1. Cl-covered Ge(001)-2×1, reaction SiH4(g) + Cl* → H* + SiH3Cl(g) (exchange with a surface group; the two bonds swap partners) at a surface Sn atom next to Ge, 2.56 nm² cell: r²SCAN+rVV10 H-Sn internuclear distance across the new bond in the optimized product structure 1.70 angstrom